{"formula": "β-MnB(001) slab", "case": "film thickness 8.2 Å", "xc": "GGA-PBE", "surface energy [J/m2]": 3.24}
{"formula": "LaCeMg2(110) slab", "sg": "#225", "case": "film thickness 5.4 Å", "xc": "MACE-MPA-0 (machine-learned potential)", "surface energy [J/m2]": 0.69}
{"formula": "beta-SbO2(001) slab", "case": "film thickness 3.9 Å", "xc": "GGA-PBEsol", "surface energy [J/m2]": 0.94}
{"formula": "MoAl(010) slab", "sg": "#65", "case": "film thickness 8.7 Å", "xc": "PET-OMAD-S (machine-learned potential)", "surface energy [J/m2]": 2.06}
{"formula": "BiRbO2(001) slab", "sg": "#15", "case": "film thickness 5.0 Å", "xc": "GGA-PBE", "surface energy [J/m2]": 0.22}
{"formula": "cubic HgTe(110) slab", "sg": "#216", "case": "film thickness 9.2 Å", "xc": "GGA-PBE", "remark": "doubtful: it includes the strain energy of another functional's geometry", "surface energy [J/m2]": 0.09}
{"formula": "fluorite-type PbF2(111) slab", "case": "film thickness 3.4 Å", "xc": "r²SCAN", "remark": "doubtful: it includes the strain energy of another functional's geometry", "surface energy [J/m2]": 0.38}
{"formula": "CuO(101) slab", "sg": "#131", "case": "film thickness 7.6 Å", "xc": "CHGNet 0.3.0 (machine-learned potential)", "surface energy [J/m2]": 0.49}
{"formula": "Si2CGe(11-20) slab", "sg": "#160", "case": "film thickness 10.0 Å", "xc": "SCAN", "remark": "doubtful: it includes the strain energy of another functional's geometry", "surface energy [J/m2]": 0.51}
{"formula": "Ta2C(001) slab", "sg": "#60", "case": "film thickness 5.4 Å", "xc": "WC", "remark": "doubtful: it includes the strain energy of another functional's geometry", "surface energy [J/m2]": 3.95}
{"formula": "Cu2Sb-type MnAlGe", "sg": "P4/nmm", "case": "(001) surface, 5.8 Å film", "xc": "PET-OMat-S (machine-learned potential)", "surface energy [J/m2]": 1.09}
{"formula": "Al2Ti4CN(11-20) slab", "sg": "#164", "case": "film thickness 6.1 Å", "xc": "r²SCAN", "remark": "doubtful: it includes the strain energy of another functional's geometry", "surface energy [J/m2]": 2.41}
{"formula": "VTaN2(11-20) slab", "sg": "#187", "case": "film thickness 7.2 Å", "xc": "SevenNet-0 (machine-learned potential)", "surface energy [J/m2]": 1.77}
{"formula": "ferroelectric NaNO2(110) slab", "case": "film thickness 6.1 Å", "xc": "MACE-MPA-0 (machine-learned potential)", "surface energy [J/m2]": 0.18}
{"formula": "AlInPAs(11-20) slab", "sg": "#156", "case": "film thickness 10.3 Å", "xc": "rev-vdW-DF2", "remark": "doubtful: it includes the strain energy of another functional's geometry", "surface energy [J/m2]": 0.60}
{"formula": "bcc Au(001) slab", "case": "film thickness 8.3 Å", "xc": "EAM (force field)", "surface energy [J/m2]": 0.71, "experiment": "Au (Fm-3m): mean surface energy = 1.4 J/m² (solid-vapor)"}
{"formula": "TaSi2(001) slab", "sg": "#139", "case": "film thickness 16.3 Å", "xc": "RPBE", "surface energy [J/m2]": 1.70}
{"formula": "AgYTe2(100) slab", "sg": "#113", "case": "film thickness 10.4 Å", "xc": "PET-OMAD-S (machine-learned potential)", "surface energy [J/m2]": 0.49}
{"formula": "beta-AlNi(110) slab", "case": "film thickness 12.3 Å", "xc": "GGA-PBEsol", "remark": "doubtful: it includes the strain energy of another functional's geometry", "surface energy [J/m2]": 1.85}
{"formula": "BiSrBaCl(110) slab", "sg": "#123", "case": "film thickness 9.9 Å", "xc": "r²SCAN", "surface energy [J/m2]": 0.26}
{"formula": "Sn4As3", "sg": "R-3m", "case": "(10-11) surface, 3.5 Å film", "xc": "GGA-PBEsol", "surface energy [J/m2]": 0.65}
{"formula": "WMo2C3", "sg": "P-6m2", "case": "(11-20) surface, 7.2 Å film", "xc": "LDA", "surface energy [J/m2]": 4.07}
{"formula": "Pd2GeSi(100) slab", "sg": "#51", "case": "film thickness 4.9 Å", "xc": "PET-OMat-S (machine-learned potential)", "surface energy [J/m2]": 0.54}
{"formula": "Fe2BaS3(110) slab", "sg": "#63", "case": "film thickness 19.8 Å", "xc": "MACE-MPA-0 (machine-learned potential)", "surface energy [J/m2]": 0.31}